Task: estimate the transition-state theory on rev-vdW-DF2//r2SCAN+rVV10 result for tetraisopropoxohafnium adsorbed on a full inhibitor layer of (dimethylamino)trimethylsilane (bound by SiMe3(NMe2) + H* → SiC3H9* + C2H7N; 2.8 per nm²) on amorphous SiO2 with 4.1 OH per nm² (1.45 nm² cell, gas at 10 Pa) (remark: not checked against measurements; one patch of a glass that a learned potential made; the slab has a lower form; with estimated vibrations).
Answer: common logarithm of the fraction of sites occupied by the intact molecule at equilibrium at 250 °C, disregarding reactions -9.5